{"compound": "Ca3NiAl3Sn2", "space_group": "P-62m, hexagonal", "method": "r²SCAN", "optical reflectivity R at 450 nm [%]": 47, "optical reflectivity R at 550 nm [%]": 55, "optical reflectivity R at 633 nm [%]": 59, "optical reflectivity R at 650 nm [%]": 57}
{"compound": "Ca3Cu4Zn4", "space_group": "I-43m", "method": "r²SCAN", "optical reflectivity R at 450 nm [%]": 56, "optical reflectivity R at 550 nm [%]": 61, "optical reflectivity R at 633 nm [%]": 74, "optical reflectivity R at 650 nm [%]": 75}
{"compound": "ZrNi", "space_group": "Pmma", "method": "r²SCAN", "optical reflectivity R at 450 nm [%]": 43, "optical reflectivity R at 550 nm [%]": 50, "optical reflectivity R at 633 nm [%]": 52, "optical reflectivity R at 650 nm [%]": 53}
{"compound": "Y5Mg2Ni2", "space_group": "Cmce, orthorhombic", "method": "r²SCAN", "optical reflectivity R at 450 nm [%]": 53, "optical reflectivity R at 550 nm [%]": 58, "optical reflectivity R at 633 nm [%]": 58, "optical reflectivity R at 650 nm [%]": 58}
{"compound": "ZrPd6Pt5", "space_group": "Immm, orthorhombic", "method": "r²SCAN", "optical reflectivity R at 450 nm [%]": 60, "optical reflectivity R at 550 nm [%]": 66, "optical reflectivity R at 633 nm [%]": 68, "optical reflectivity R at 650 nm [%]": 68}
{"compound": "CuAuTe2", "space_group": "C2/m, monoclinic", "method": "r²SCAN+rVV10", "optical reflectivity R at 450 nm [%]": 44, "optical reflectivity R at 550 nm [%]": 57, "optical reflectivity R at 633 nm [%]": 57, "optical reflectivity R at 650 nm [%]": 56}
{"compound": "Y3ScZn2", "space_group": "Pmc2_1, orthorhombic", "method": "r²SCAN", "optical reflectivity R at 450 nm [%]": 49, "optical reflectivity R at 550 nm [%]": 53, "optical reflectivity R at 633 nm [%]": 54, "optical reflectivity R at 650 nm [%]": 55}
{"compound": "PdAlTe4", "space_group": "C2/m, monoclinic", "method": "r²SCAN+rVV10", "optical reflectivity R at 450 nm [%]": 47, "optical reflectivity R at 550 nm [%]": 63, "optical reflectivity R at 633 nm [%]": 69, "optical reflectivity R at 650 nm [%]": 69}
{"compound": "CaMgPt2Al2", "space_group": "P-3m1, trigonal", "method": "r²SCAN", "optical reflectivity R at 450 nm [%]": 34, "optical reflectivity R at 550 nm [%]": 67, "optical reflectivity R at 633 nm [%]": 61, "optical reflectivity R at 650 nm [%]": 61}
{"compound": "CaCo3Ga2", "space_group": "P6/mmm, hexagonal", "method": "r²SCAN", "optical reflectivity R at 450 nm [%]": 46, "optical reflectivity R at 550 nm [%]": 52, "optical reflectivity R at 633 nm [%]": 55, "optical reflectivity R at 650 nm [%]": 56}
{"compound": "Cu2InGa2", "space_group": "P6_3/mmc, hexagonal", "method": "r²SCAN", "optical reflectivity R at 450 nm [%]": 79, "optical reflectivity R at 550 nm [%]": 78, "optical reflectivity R at 633 nm [%]": 74, "optical reflectivity R at 650 nm [%]": 73}
{"compound": "Ca2Pt3CuSb4", "space_group": "P-4m2, tetragonal", "method": "r²SCAN", "optical reflectivity R at 450 nm [%]": 41, "optical reflectivity R at 550 nm [%]": 34, "optical reflectivity R at 633 nm [%]": 45, "optical reflectivity R at 650 nm [%]": 49}